According to LAK, a 2D sheet of 2H-SnS2 (1 layer) has an electron affinity of 4.98 eV. In experiments on SnS2 (P-3m1), the electron affinity is 4.16 eV (single crystal, 300 K, slight surface contamination, possible band bending, XPS and IPES).